First-principles data

Calculations on a Ga atom (bonded to 4 O at 1.83 to 1.90 Å) in amorphous InGaZnO4 (cooled at 270 K/ps) (defect-free, quenched sample 5) with HSE06 on r2SCAN geometries (remark: such values missed their lab check; a learned potential made the glass) yield a ⁷¹Ga C_Q of 22.4 MHz.